Computed values

Formula & Symmetry & System & Method & Remark & Result \\
\hline
Co$_{2}$Pt$_{2}$Ni$_{3}$ (11$\bar{2}$0) surface & R3m & 3.9 Å slab & DFT-PBEsol & - & DOS within ~0.2 eV of E$_{F}$ 1.428 states/eV per atom; electron spin polarization in an energy window around E$_{F}$ -66.57 %; maximum site-projected spin moment 2.049 Bohr magnetons \\
Au4Cu3 & I4/mmm & - & optPBE-vdW & - & DOS within ~0.2 eV of E$_{F}$ 0.292 states/eV per atom \\
Nb$_{5}$Sn (100) surface & Cmmm & 6.9 Å slab & HSE03 & - & DOS within ~0.2 eV of E$_{F}$ 0.886 states/eV per atom \\
CaRh$_{2}$GaGe & I4mm & - & r²SCAN+SOC & - & DOS within ~0.2 eV of E$_{F}$ 0.401 states/eV per atom \\
TaAu$_{2}$Cu & - & thin film exposing the (110) face, approximately 8 Å thick, with Ag on the outermost Au sites & DFT-PBEsol & - & DOS within ~0.2 eV of E$_{F}$ 0.708 states/eV per atom \\
Zr$_{4}$NiZn$_{3}$ (110) surface & P4/mmm & 11.5 Å slab & DFT-r2SCAN & - & DOS within ~0.2 eV of E$_{F}$ 0.963 states/eV per atom \\
VWGeSi$_{3}$ & P4mm & - & DFT-HSE06 & - & DOS within ~0.2 eV of E$_{F}$ 0.251 states/eV per atom \\
Pt2Cu5 & C2/c & (001) surface, 6.8 Å film & DFT-r2SCAN & - & DOS within ~0.2 eV of E$_{F}$ 0.396 states/eV per atom \\
RuIn$_{3}$ (100) surface & Pnma & 7.3 Å slab & DFT-r2SCAN & - & DOS within ~0.2 eV of E$_{F}$ 0.488 states/eV per atom \\
Ba4PdCuZn2 & P-6m2 & (11-20) surface, 8.9 Å film & DFT-HSE06 & doubtful & DOS within ~0.2 eV of E$_{F}$ 0.642 states/eV per atom \\
PdAu$_{3}$In$_{3}$Sn$_{3}$ (11$\bar{2}$0) surface & P3m1 & 8.9 Å slab & DFT-r2SCAN & doubtful & DOS within ~0.2 eV of E$_{F}$ 0.453 states/eV per atom \\
BaZn2 & Imma & - & DFT-r2SCAN & - & DOS within ~0.2 eV of E$_{F}$ 0.571 states/eV per atom \\